Simulation summary

HSE06+SOC gives SnGa2Te in I-42d an a-axis electrical conductivity per relaxation time σ/τ of the undoped material at room temperature of 1.8e-05 ×10¹⁸ per Ω m s, an a-axis electrical conductivity per relaxation time σ/τ of the undoped material at 600 K of 0.011 ×10¹⁸ per Ω m s, an a-axis electrical conductivity per relaxation time σ/τ of the undoped material at 900 K of 0.13 ×10¹⁸ per Ω m s, an undoped electrical conductivity over relaxation time along the c axis at room temperature of 1.9e-05 ×10¹⁸ per Ω m s, an undoped electrical conductivity over relaxation time along the c axis at 600 K of 0.012 ×10¹⁸ per Ω m s and an undoped electrical conductivity over relaxation time along the c axis at 900 K of 0.14 ×10¹⁸ per Ω m s. r2SCAN+SOC gives CaAg2O4 in I41/a (remark: The undoped crystal's own electrons and holes change the coefficient by 10 μV/K or more up to 10¹⁸ per cm³ at 900 K, and the second set's often at heavier doping and lower temperature too. Those values hang on the gap, and on giving electrons and holes the same relaxation time. r2SCAN usually makes a gap too narrow. HSE06 gives these bands a gap of 2.48 eV) an a-axis electrical conductivity per relaxation time σ/τ of the undoped material at 900 K of 0.0055 ×10¹⁸ per Ω m s and an undoped electrical conductivity over relaxation time along the c axis at 900 K of 0.0030 ×10¹⁸ per Ω m s. r2SCAN+SOC predicts that kesterite ZnAg2GeSe4 (remark: The undoped crystal's own electrons and holes change the coefficient by 10 μV/K or more up to 10¹⁹ per cm³ at 900 K, and the second set's often at heavier doping and lower temperature too. Those values, of which some even have their sign reversed, hang on the gap, and on giving electrons and holes the same relaxation time. r2SCAN usually makes a gap too narrow. HSE06 gives these bands a gap of 1.23 eV) has an a-axis electrical conductivity per relaxation time σ/τ of the undoped material at 600 K of 0.0068 ×10¹⁸ per Ω m s, an a-axis electrical conductivity per relaxation time σ/τ of the undoped material at 900 K of 0.11 ×10¹⁸ per Ω m s, an undoped electrical conductivity over relaxation time along the c axis at 600 K of 0.0078 ×10¹⁸ per Ω m s and an undoped electrical conductivity over relaxation time along the c axis at 900 K of 0.12 ×10¹⁸ per Ω m s. HSE06+SOC gives SrNbO2N in Ima2 an intrinsic σ/τ at 900 K of 0.0031 ×10¹⁸ per Ω m s.